Calculated properties

In6GaAs7 in I-4m2, Pb substituting for In (site 1 of 3), 1 in 12 by r2SCAN+SOC (remark: doubtful: it includes the strain energy of another functional's geometry) => substitutional energy 1.51 eV
CsHSe, (100) film, about 10 Å thick (on the ordered crystal's own axes), with Tl for the outermost Cs by DFT-r2SCAN => E_vac − E_CBM 2.55 eV
Ba₇LaBi₂Se₄ in Pm, close pair by WC (remark: doubtful: it includes the strain energy of another functional's geometry) => binding energy Eb of the defect pair (negative for attraction) -0.228 eV
LaIr in P63/mmc, (10-10) surface, 7.7 Å film by TM (remark: doubtful: it includes the strain energy of another functional's geometry) => surface energy σ 1.12 J/m^2
V5RhSi2 in P-4m2, neutral V vacancy (site 1 of 2), 32-atom cell by DFT (LDA) => N(E) within ~0.4 eV of EF 0.796 states/eV per atom
Sr₂Cu in C2/m, (010) facet, 8.6 Å film by DFT-PBEsol => N(E) within ~0.2 eV of EF 0.916 states/eV per atom
Ti₅WGe₂Si₂ in Cmmm, (010) facet, 8.7 Å film by optB88-vdW (remark: doubtful: it includes the strain energy of another functional's geometry) => surface energy σ 1.37 J/m^2
Bi2O2Se in I4/mmm, Ru substituting for Bi, 3.85% Ru by DD-RSH-CAM => calculated widest gap in the density of states around EF 1.267 eV, calculated HOMO-LUMO energy gap ΔEHL 1.267 eV, net spin magnetic moment per cell 5 μB, maximum spin magnetic moment on a single atom 3.555 μB
Rh₂ZnPdBi₈ in I4/mmm by DFT-HSE06 => ΘD (elastic) 171.4 K
tetragonal BaWO₄, ruthenium at the tungsten position (Ru_W), 1 in 8 by DFT-r2SCAN (remark: doubtful: two programs disagree under PBEsol) => substitutional energy 6.43 eV
MgPd₂Ga in Fm3̄m, neutral palladium on the magnesium site (Pd_Mg), 32-atom cell by BEEF-vdW => N(E) within ~0.4 eV of EF 0.416 states/eV per atom
ordered Ba₀.₅Sr₀.₅ in P3̄m1, (101̄0) facet, 14.7 Å film by r2SCAN+SOC => N(E) within ~0.2 eV of EF 1.707 states/eV per atom
ordered Mg₀.₃₇₅Cd₀.₅Zn₀.₁₂₅O in Pmm2, neutral vacancy on the oxygen sublattice (V_O) (next to 1 Cd and 5 Mg), 32-atom cell, from the pure elements by AM05 (remark: doubtful: it includes the strain energy of another functional's geometry) => formation energy 5.07 eV
TaNb₂ in Cmmm, neutral interstitial hydrogen (Hᵢ), 24-atom cell by DFT-HSE06 => N(E) within ~0.4 eV of EF 1.058 states/eV per atom
MgIn₇ in Fm3̄m, neutral magnesium on the indium site (Mg_In) (next to 12 In), 32-atom cell by DFT-HSE06 (remark: doubtful) => N(E) within ~0.4 eV of EF 0.451 states/eV per atom
ordered NaTaSe₀.₅S₁.₅ in P3m1 by DFT-PBEsol => reciprocal of the direction-averaged inverse hole effective mass 0.641 mₑ, polycrystalline shear modulus in the Voigt-Reuss-Hill approximation 52.32 GPa, VRH Young's modulus 129.4 GPa, c11 175.1 GPa, c12 47.99 GPa